First-principles data

## potassium hexafluororuthenate(V) [R$\bar{3}$]
r2SCAN results
calculated band gap E$_{g}$: 2.25 eV

## Na$_{2}$CuTaSe$_{4}$ (sodium copper tantalum selenide) [P$\bar{4}$2m]
HSE06 results
calculated band gap E$_{g}$: 2.93 eV

## lithium borocarbide [F$\bar{4}$3m]
HSE06 results
calculated band gap E$_{g}$: 2.68 eV

## Ni$_{2}$Te$_{2}$BrCl [Pmm2]
r²SCAN+rVV10 results
calculated band gap E$_{g}$: 0.00 eV

## CsBaTa$_{2}$S$_{6}$ (cesium barium tantalum sulfide) [P$\bar{6}$]
HSE06 results
calculated band gap E$_{g}$: 0.30 eV

## La$_{3}$N$_{2}$Br$_{3}$ [C2/m]
HSE06 results
calculated band gap E$_{g}$: 2.72 eV

## Ca2Ga [Fm-3m], no spin
r2SCAN results
calculated band gap E$_{g}$: 0.00 eV

## NaInPb$_{2}$ intermetallic [P4/mmm]
r2SCAN results
calculated band gap E$_{g}$: 0.00 eV